Q: What does HISS give for F on O's site next to a vacancy of O in monoclinic HfO2 (P21/c) (on the O site with 4 Hf neighbours at a mean 2.20 Å and the O site with 3 Hf neighbours at a mean 2.08 Å, net spin 1 μB at charge 0 and 0 μB at charge -1)?
A: The mass-weighted displacement ΔQ between the charge states (0/-1) is 2.21 amu^½ Å and the largest displacement of an atom between the charge states (0/-1) is 0.09 Å.